Simulation summary

formula  symmetry  theory  result
MgZrPtAu  F-43m  r2SCAN  avg. Bader vol. (Mg) 5.6 Å³; avg. Bader vol. (Zr) 13.3 Å³; avg. Bader vol. (Pt) 27.4 Å³; avg. Bader vol. (Au) 25.8 Å³
tetragonal Nb3MoMn2  P4/mmm, #123  r2SCAN  formation energy per atom 0.01 eV per atom